First-principles data

With r2SCAN, we obtain for a complex of one oxygen vacancy and 2 hydrogen atoms near the interface of HfO2 on Si(001) (a-HfO2 region, 2.7 Å from interface 1 (top face of Si(001) facing HfO2)) (remark: one site in one model; a nearby site is lower; a lower state of another sort isn't counted; a lower structure may be missing; not checked against measurements) a binding energy (positive if bound) relative to 2 separate atoms of interstitial H 6.9 Å into the amorphous HfO2 (Fermi level at the VBM of Si) of -0.46 eV, a binding energy (positive if bound) relative to 2 separate atoms of interstitial H 6.9 Å into the amorphous HfO2 (Fermi level at mid-gap of Si) of 0.30 eV and a binding energy (positive if bound) relative to 2 separate atoms of interstitial H 6.9 Å into the amorphous HfO2 (Fermi level at the CBM of Si) of 1.32 eV.